DFT results

P6₃/mmc NbSe₂(0001)/Pm3̄m ScAl₃(111) interface by r2SCAN+rVV10 -> work of separation 1.63 J/m2, shortest nearest-neighbor distance across the interface 2.53 Å, work function difference (NbSe₂ minus ScAl₃) 1.32 eV
Fm-3m NaCl(100) on Fm-3m LiBr(100) by r2SCAN+rVV10 with HSE06 band edges -> hole barrier from NaCl into LiBr -1.71 eV, electron barrier from LiBr into NaCl -1.15 eV
Ta3W2SiB2 (I4cm), (213) surface by r2SCAN -> surface energy σ 3.13 J/m2
magnesium in copper at 550 K by r2SCAN -> grain boundary segregation free energy -0.465 eV, lowest site segregation energy ΔE_seg -0.618 eV, solute misfit volume 5.38 Å3
F4̄3m AlP(110)/Pna2₁ MgSiN₂(010) interface by r2SCAN+rVV10 -> work of separation 1.40 J/m2, shortest nearest-neighbor distance across the interface 1.81 Å, dipole-induced potential shift at the interface 0.784 eV
Cmcm ZrGe2(010) on P-3m1 ZrS2(0001) by r2SCAN+rVV10 with HSE06 band edges (remark: this method failed a lab check: a barrier's change between two metals on one substrate) -> electron injection barrier 0.218 eV, hole injection barrier 1.45 eV
I4̄2d CuGaSe₂(110) with a Pnma CaSnO₃(001) overlayer, fit 2 by r2SCAN+rVV10 with HSE06 band edges -> hole barrier from CaSnO₃ into CuGaSe₂ -2.94 eV, electron barrier from CuGaSe₂ into CaSnO₃ -0.100 eV
Pbam Ru₅Si₃(110)/Pm3̄m SrTiO₃(110) by r2SCAN+rVV10 with HSE06 band edges (remark: this method failed a lab check: a barrier's change between two metals on one substrate) -> electron injection barrier 0.360 eV, hole injection barrier 2.98 eV
Ni(001) on ZrO2(110) (polar orthorhombic hafnia structure) by r2SCAN+rVV10 with HSE06 band edges -> electron injection barrier 2.49 eV [experimental value: Ni on ZrO2: Schottky barrier for electrons = 3.2 eV (ALD film on (100) Si, internal photoemission)]
Fe3CoSi8 (C2/m) by r2SCAN -> elastic shear modulus 93 GPa, Young's modulus 239 GPa
Fm3̄m Pt(111)/C2/c Ta₂O₅(100) interface by r2SCAN+rVV10 -> shortest nearest-neighbor distance across the interface 2.10 Å, dipole-induced potential shift at the interface 0.485 eV
P3̄m1 La₂O₃(0001)/P3₁21 BaZnO₂(101̄0) interface by r2SCAN+rVV10 -> work of separation 1.19 J/m2, shortest nearest-neighbor distance across the interface 1.94 Å, dipole-induced potential shift at the interface -0.234 eV